First-principles data

- AlN (P63mc), interstitial C at the threading edge (a-type) dislocation, Burgers vector 1/3⟨11-20⟩, line along [0001], glide plane (1-100), core structure: 4 ring, one defect per 10.0 Å of line: r2SCAN meta-GGA (remark: not checked against measurements) Fermi level above the bulk VBM at which the defect in the bulk changes between charge states 0 and -1 3.11 eV, Fermi level above the bulk VBM at which the defect in the bulk changes between charge states -1 and -2 3.68 eV
- 4H-silicon carbide, F_i–Mg_Si, energetically preferred configuration in each charge state: HSEsol (remark: not checked against measurements) (0/1-) acceptor level above the valence band 1.13 eV, pressure coefficient of the (0/-1) charge transition level with respect to the valence band edge 4 meV/GPa, pressure coefficient of the energy separation from the (0/-1) level up to the CBM -2 meV/GPa
- the gas-phase dissociation Ti(NCO)(NMe2)3 → Ti(NCO)(NMe2)2 + NMe2: B2GP-PLYP-D3(BJ)//ωB97X-D3(BJ) (remark: not checked against measurements) BDE(0 K) 3.65 eV
- gaseous S(OH)2, name: dihydroxosulfur: G0W0@ωB97X-D3(BJ)//ωB97X-D3(BJ) (remark: not checked against measurements) ionisation energy of occupied level 8, counted from the highest, degenerate levels grouped 22.8 eV, ionisation energy of occupied level 9, counted from the highest, degenerate levels grouped 32.2 eV, ionisation energy of occupied level 10, counted from the highest, degenerate levels grouped 33.4 eV
- adsorbed atomic H on Al/Rh-terminated, (110)-oriented RhAl predosed with Cl to a coverage of 6.9 × 10¹⁴ atoms/cm², A = 1.01 nm²: RPBE//rev-vdW-DF2 (remark: the same calculation in rev-vdW-DF2 missed its lab check on clean surfaces) ΔE_form, H2(g) reference -0.18 eV, change in adsorbate binding energy from the clean surface (positive = weakened, negative = strengthened) 0.18 eV
- the aqueous equilibrium [Bi(C2O4)(H2O)6]⁺ ⇌ [Bi(C2O4)(OH)(H2O)3] + 2 H2O + H⁺, ligand, in any protonation state: oxalate: LC-ωPBE-D3(BJ)/SMD//B3LYP-D4 with no outer waters and a literature proton hydration energy (remark: the same calculation in ωB97M-V/SMD missed its lab check; the method's mean absolute error on like measurements is 4.1 log units) pK_a at 25 °C -0.5
- decomposition of adsorbed SiH3Cl to adsorbed SiH2Cl and adsorbed H on silicon-terminated NiSi2(111) with 15.6 preadsorbed silicon atoms per square nanometer, A = 1.15 nm²: rev-vdW-DF2 r(Si···H) of the scissile bond in the transition structure 1.75 Å, TS imaginary mode frequency with a frozen slab (absolute value) 256 cm^-1, net Bader charge of the adsorbate at the transition state -0.33 e, ZPE(TS) − ZPE(reactant state) -0.09 eV
- amorphous indium-gallium oxide (2:1 In:Ga), O atom (bonded to 2 In and 1 Ga; 3.78 Å from the defect) at interstitial H (charge -1; as a hydroxyl; nearest metals In at 2.6 Å, In at 2.6 Å, Ga at 2.8 Å, Ga at 2.9 Å and In at 2.9 Å): r2SCAN meta-GGA (remark: not checked against measurements; a learned potential made the glass; it may ionize in a larger cell; metals trap two of the electrons, and in HSE06 such forms are almost never as stable as charge +1; includes a lasting rearrangement of the glass; without the cell's charged background, about 0.2 eV higher per unit of positive charge; with the core hole its sign may differ) initial-state O 1s binding energy relative to the average for oxygen in the defect-free film 0.13 eV, initial-state O 1s core-level shift (CLS) from the same atom's binding energy in the pristine structure 0.00 eV
- amorphous In-Ga-Zn oxide (In:Ga:Zn = 2:1:3), In atom (bonded to 6 O at 2.11 to 2.53 Å), defect-free, quenched sample 6: r2SCAN with semicore states (remark: such values missed their lab check, which had only other elements; a learned potential made the glass) ¹¹⁵In nuclear quadrupole coupling constant (C_Q) 162 MHz
- β-Si3N4(0001) with 6.0 NH2 and 6.0 NH per nm², band of the antisymmetric N-C stretch of CH3 bonded to N (2 modes per cell) at the reacting site after the step N-H* + Hf(NMe2)4 → N-Hf(NMe2)3* + HNMe2, 1.5 nm² cell: r2SCAN+rVV10 (remark: not checked against measurements; the product may have lower forms) infrared intensity per cell for polarization perpendicular to the surface 12 km/mol
- adsorbate-free Cu (111) facet, C atom (bonded to 3 H and O; one of 2 alike) of intact adsorbed SiMe2(OMe)2, θ = 1.14 nm⁻²: RPBE ΔSCF on r2SCAN+rVV10 geometries (remark: its lab check passed, but had no case like this; the hole is probably overscreened in this small cell) C 1s core-level binding energy (CLBE, Fermi-level reference, aligned to one measured peak) 286.67 eV
- bare β-Ga2O3 (010) surface, surface O atom (bonded to 2 Ga, and to Ge of the adsorbate; level with the adsorbate-free surface's top heavy atom) beside reacted GeH4 (split into GeH3 (on O) and H (on Ga)), θ = 0.73 nm⁻²: r2SCAN on r2SCAN+rVV10 geometries (remark: the surface is metastable, as it has a lower form; other products may be lower) Q_Bader of O (ground state) -1.29 e, q_Bader(O) with the core hole (hole charge included) -0.79 e
- reaction of adsorbed Ni(tmeda)Cl2 with adsorbed AlH2 to give adsorbed Ni(tmeda)Cl and adsorbed AlH2Cl on Al-terminated Ni2Al3(10-11), tmeda: tetramethylethylenediamine: optB88-vdW//rev-vdW-DF2 (remark: the same calculation in rev-vdW-DF2 missed its lab check; a lower path, on which other bonds change too, may exist) energy barrier measured from the isolated adsorbed reactants 0.54 eV
- hydroxyl-covered (0001) face of alpha-Al2O3 bearing 15.3 bridged OH groups per square nanometre, Cu atom (in C8H17Cu2N2; bonded to N and Cu, and to O of the surface; one of 2 alike) of the adsorbed product of the step O-H* + [Cu(iPr-amd)]2 → O-Cu2(iPr-amd)* + HiPr-amd (iPr-amd = N,N'-diisopropylacetamidinato), θ = 0.73 nm⁻²: r2SCAN ΔSCF on r2SCAN+rVV10 geometries (remark: its lab check passed, but had no case like this; its calibration, in a metal, may not carry over; the product may have lower forms; less sure for a transition metal in a compound) binding energy E_b of the copper 2p3/2 level with respect to the vacuum level of the surface without adsorbates (calibrated to one measured line) 936.63 eV
- amorphous gallium-zinc oxide (2:1 Ga:Zn), O atom (bonded to 3 Ga; 2.82 Å from the defect) at interstitial H (charge -1; as a hydroxyl; nearest metals Zn at 2.3 Å, Ga at 2.4 Å, Ga at 2.5 Å, Zn at 2.6 Å and Ga at 3.3 Å): r2SCAN meta-GGA (remark: such values missed their lab check; a learned potential made the glass; it may ionize in a larger cell; metals trap two of the electrons) ¹⁷O QCC (C_Q) 6.51 MHz, quadrupole asymmetry parameter η 0.09
- single Zn adatom at an A step (with a square microfacet) of Pd(111): transition-state theory on r2SCAN+rVV10 with PBEsol's prefactor (remark: this method missed its lab check on barriers; the slab's magnetism may be an artefact; only a scale, as the barrier is under 3 kT) on-terrace surface-diffusion hopping rate per path at 250 °C 1.3e+11 s⁻¹, on-terrace surface-diffusion hopping rate per path at 400 °C 2.5e+11 s⁻¹
- interstitial O near the interface of amorphous La2O3 on amorphous SiO2, 3.2 Å into the amorphous La2O3 from interface 1, bonded to 4 La + 1 O at charge +2, bonded to 4 La at charge -2: r2SCAN meta-GGA (remark: one site in one model; a metastable level in HSE06; includes a wider rearrangement of the stack; the defect moves or rebonds away from this site; not converged with the cell's size; the same calculation in HSE06 missed its lab check) thermodynamic transition level ε(+2/+1) relative to the valence band maximum of amorphous La2O3 1.23 eV, thermodynamic transition level ε(+1/0) relative to the valence band maximum of amorphous La2O3 0.49 eV
- polar o-phase (Pca21) ZrO2 (010) film with 2 layers of metal ions and vacuum on both sides, polarization along c, fluorine substituted for oxygen 2:1 on both surfaces, 2 O replaced per surface per 27 Å² cell: HSE06 on r2SCAN+rVV10 geometries (remark: not checked against measurements; the bare film is only metastable; it may have no barrier to the lower form; only metastable) ionisation energy change ΔIE from the bare film (bulk band-edge reference, two-face average) 2.88 eV
- SiHOC(CH3)(CHC(CH3)(O)) adsorbed on Ir(100): RPBE//rev-vdW-DF2 (remark: the same calculation in rev-vdW-DF2 missed its lab check) formation energy (gas-phase reference states: CH4, H2O, SiH4, H2) 4.14 eV
- Ge(110), with one F on each top Ge atom, etch step (*Ge)(*GeF)GeF2 + HF(g) → (*Ge)GeF3 + *GeHF (HF breaking the Ge-Ge chain bond; once the site has reacted with 1 F2), 1.36 nm² cell: r2SCAN+rVV10 Δμ_z per cell (TS − initial surface, z pointing out of the surface) 0.24 e Å, Hirshfeld charge on the reacting F atom at the transition state -0.06 e, Hirshfeld charge on the reacting H atom at the transition state 0.12 e, Δμ_⊥ per cell (initial surface → adsorbed products, outward positive) 0.11 e Å
- elementary step CH3CH2I* → CH2CH2I* + H* on Cl-covered Ru(0001) with 5.9 preadsorbed Cl atoms per nm², A = 1.02 nm²: optB88-vdW//rev-vdW-DF2 (remark: the same calculation in rev-vdW-DF2 missed its lab check on clean surfaces' barriers; the barrier may be too high, as the path starts above the reactants' lowest state; the clean surface's value is doubtful) transition-state destabilisation relative to the clean surface, both energies referenced to the gas (positive = less stable) 1.25 eV
- nitrogen substituting for oxygen in amorphous gallium zinc oxide with Ga:Zn = 1:5, 4-fold O site, pre-defect Zn–O distances 1.85/1.94/2.02/2.44 Å: HSE06 (relaxed in HSE06) (remark: a learned potential made the glass; not checked against measurements, and a related check on crystals missed; one site in one model; includes a lasting rearrangement of the glass) (1+/0) donor level below the conduction band 0.70 eV, (1+/0) donor level above the valence band 1.87 eV
- cubic hafnium monocarbide (HfC) (#225), under uniaxial tension along [100], all other stress components relaxed: r2SCAN meta-GGA (remark: not checked against measurements; in r2SCAN an instability sets in before the peak) engineering tensile strain at peak stress 20 %
- bare m-HfO2(-111), band of the symmetric Si-C stretch of CH3 bonded to Si (one mode per cell) at the reacting site after the step SiMe2(NMe2)2 → SiMe2(NMe2)* + NMe2*, simulation cell of 1.3 nm²: r2SCAN+rVV10 (remark: not checked against measurements; the product may have lower forms) infrared intensity per cell for polarization perpendicular to the surface 1.4 km/mol